Computed values

[HSE06 + SOC] In0.375Ga0.625N/In0.3125Ga0.6875N heterojunction grown on In0.375Ga0.625N(10−10) (remark: this method failed a lab check: barrier for holes): hole barrier from the first layer into the second = -0.0463 eV